YPTeSe3 (space group No. 2) by r2SCAN+rVV10 shifted to the HSE06 gap → computed absorption onset energy minus bandgap 0.87 eV, E_onset (direct absorption, α = 10/μm) 2.75 eV, α_dir(589 nm) 0.96 per μm, theoretical maximum power conversion efficiency of a 0.5 μm thick solar cell from direct absorption 15.1 %
CuTlAsCl6 (space group No. 5) by r2SCAN+rVV10 shifted to the HSE06 gap → computed absorption onset energy minus bandgap 0.09 eV, E_onset (direct absorption, α = 10/μm) 2.14 eV, theoretical maximum power conversion efficiency of a 0.5 μm thick solar cell from direct absorption 19.4 %
Ca4As2S (space group I-42d) by r2SCAN shifted to the HSE06 gap → computed absorption onset energy minus bandgap 0.13 eV, E_onset (direct absorption, α = 10/μm) 2.79 eV, α_dir(589 nm) 0.00 per μm, theoretical maximum power conversion efficiency of a 0.5 μm thick solar cell from direct absorption 12.0 %
Mg2PoSe (space group No. 122) by r2SCAN+rVV10 shifted to the HSE06 gap → computed absorption onset energy minus bandgap 0.18 eV, E_onset (direct absorption, α = 10/μm) 3.68 eV, α_dir(589 nm) 0.00 per μm, theoretical maximum power conversion efficiency of a 0.5 μm thick solar cell from direct absorption 12.6 %